Computed values

With DFT (PBEsol), we obtain for the Ni_{Te}^× defect (next to 3 Ni) in NiPtTe2 (space group R3m, No. 160) (28-atom simulation cell, with respect to the elemental phases) a formation energy of 2.61 eV.

Calculations on the Ge(001) surface (8.6 Å film with H-terminated surfaces) with HSEsol yield a calculated smallest direct gap of 1.787 eV.

With PET-OMat-S (machine-learned potential), we obtain for NbTaAs2 (space group Cm, No. 8) a bulk modulus of 168 GPa.

Calculations on Hg5CdS5Se (space group P3m1, No. 156) with DFT (PBEsol) yield an elastic constant C33 of 91.22 GPa, an elastic constant C44 of 13.07 GPa and a Poisson's ratio (Hill average) of 0.378.

With DFT (PBE), we obtain for the Ta2O5(010) surface (space group Cmmm, No. 65) (19.7 Å thick) an ionization energy of 5.61 eV.

Calculations on the (010) surface of TiGeSi (space group Fdd2) (8.6 Å film) with PET-OMAD-S (machine-learned potential) yield a surface energy of 1.84 J/m².

With r2SCAN meta-GGA, we obtain for RbCdBr3 (space group Pm-3m) a highest zone-centre vibration of the computed cell of 189.8 cm⁻¹.

Calculations on the CuPt-ordered AlGaAs2(11-20) surface (space group R3m, No. 160) (8.1 Å thick) with WC yield an electron affinity of 3.99 eV.

Calculations on AlAgKF5 (space group Pmmm, No. 47) with PBE+D3(BJ) (remark: doubtful: the cell and its end members may not have kept one structure) yield an energy of mixing from K2AlF5 and Ag2AlF5 in the P4/mmm structure of -0.405 meV/atom.

With DFT-LDA, we obtain for the lacunar spinel GaMo4Se8(001) surface (15.2 Å thick) a density of states within about 0.2 eV of the Fermi level of 0.545 states/eV per atom and a largest spin moment on one atom of 0.000 μB.

Calculations on the F_{O} defect (next to 3 Mn) in BiMn3O8 (space group R-3m, No. 166) (on 1 of 16 sublattice sites) with DFT (PBE) yield a lattice constant a of 5.758 Å, a lattice constant c of 16.88 Å and a mean distance from the doped site to its 3 nearest neighbours of 2.063 Å.

Calculations on B2AsSb (space group R3m, No. 160) with DFT (PBEsol) yield a lattice constant a of 3.546 Å and a lattice constant c of 17.41 Å.

With PBEsol+D3(BJ), we obtain for the Bi2Ca(001) surface (space group Cmcm, No. 63) (11.3 Å thick) a density of states within about 0.2 eV of the Fermi level of 0.668 states/eV per atom.

With DFT-LDA, we obtain for a 2D sheet of 1T-SnSe2 (4 layers thick) a cleavage energy of 0.30 J/m².

Calculations on the Sr_{Ca} defect in cubic perovskite SnCaO3 (space group Pm-3m, No. 221) (on 1 of 8 sublattice sites) with LAK (remark: doubtful: it includes the strain energy of another functional's geometry) yield a substitution energy of -0.62 eV.

Calculations on a sheet of Ge2Sb2Se5 (space group P-3m1) (1 layer) with r2SCAN+rVV10 yield a mean distance to the nearest neighbour of 2.787 Å, a height between the outermost atoms of 13.34 Å and a lattice constant a of 3.989 Å.